DFT (PBEsol) run on Ge4SSe3, sheet finished: electron affinity (EA) = 3.41 eV